At the DFT (r2SCAN) level, WSi2N4 (P63/mmc) shows a ρ<sub>calc</sub> of 6.69 g/cm^3, an energy relative to the most stable decomposition products of 26 meV atom⁻¹ and an atomization energy per atom of 6.29 eV atom⁻¹.

At the DFT (r2SCAN) level, the B<sub>4</sub>C(010) surface (Cm, no. 8) shows a specific surface energy of 3.80 J/m^2.

According to hybrid DFT (HSE06), CaN<sub>3</sub>O<sub>3</sub>Ta<sub>2</sub>Y (R3, no. 146) has an electronic dielectric constant of 6.35, a minimum optical phonon frequency at q = 0 of 100 1/cm and a wavenumber of the highest vibrational mode at the Brillouin zone center with TO–LO splitting of 1013 1/cm.

At the r2SCAN+rVV10 level, Cl<sub>2</sub>F<sub>18</sub>In<sub>3</sub>P<sub>3</sub>Sn (P1, no. 1) shows a G-modulus of 5 GPa and a Young's modulus E of 13 GPa.

According to r2SCAN+U, O<sub>4</sub>Ti<sub>3</sub> (P2<sub>1</sub>/c, no. 14) has a ρ<sub>calc</sub> of 4.72 g/cm^3 and an energy relative to the most stable decomposition products of 31 meV atom⁻¹.

At the DFT (LDA) level, the (411) surface of Mg5In2Ga (I4/mcm) shows a WF of 3.90 eV.

At the DFT (r2SCAN) level, the Co<sub>6</sub>GaNi<sub>9</sub>(11-20) surface (R-3m, no. 166) shows a specific surface energy of 2.34 J/m^2.

At the a photodiode's simulation (drift-diffusion, with HSE06's gap and AMSET on r2SCAN's bands) level, GaGeLaO<sub>5</sub> (P-1, no. 2) shows a PD bandwidth of 7.94 GHz, a bandwidth-efficiency product (BEP) of 7.94 GHz, a saturation current density J<sub>sat</sub> of 1734.9 A/cm² and a photodiode quantum efficiency (QE) at 193 nm of 100 %.

According to HSE06 with spin-orbit coupling where it matters, Ag2BeSiO4 (I-4) has an electron band mass of 0.43 m0.

According to DD-r2SCANH with spin-orbit coupling, As<sub>5</sub>Cd<sub>2</sub>GaSSi<sub>2</sub>Zn (P1, no. 1) has a minimum direct energy gap less the fundamental gap with the dielectric-dependent hybrid DD-r²SCANH of 0.00 eV.

At the Meep, on r2SCAN level, Hf5Ge3B (P63/mcm) shows a wire grid polarizer contrast ratio at 365 nm of 34.4 dB and a transmission of the wire grid at 365 nm of 65 %.

According to hybrid DFT (HSE06), CsI<sub>5</sub>Sr<sub>2</sub> (Cmcm, no. 63) has a mean atomic volume of 50.8 Å3/atom.

According to DFT (PBEsol), Al2WCN2 (P3m1) (wavelength: 555, thickness: 200) has a smallest principal value of ħω_p of 0.03 eV, a median-to-maximum ratio of the plasma frequencies along the three principal axes of 1, a R(555 nm) of 21 %, a −Re(ε)/Im(ε) at a wavelength of 555 nm of 0.00, a CIE L* of 53 and a color coordinate a* of 3.

According to r2SCAN+rVV10, rock-salt PoSr has a net magnetic moment μ of 0.00 μ_B/atom.

At the DFT (r2SCAN) level, MoRbF4 (P21/c) shows a ρ<sub>calc</sub> of 4.15 g/cm^3, an energy relative to the most stable decomposition products of 17 meV atom⁻¹ and an atomization energy per atom of 4.44 eV atom⁻¹.

At the Boltzmann equation in r2SCAN+U level, ordered K<sub>0.5</sub>Na<sub>0.5</sub>NiO<sub>2</sub> (P1, no. 1) (temperature: 300) shows a mean relative phonon linewidth at 300 K (BTE, r2SCAN+U) of 2.70 % and a proportion of κ<sub>lat</sub> due to intermode phonon tunnelling at 300 K (Boltzmann transport, r²SCAN+U) of 30.00 %.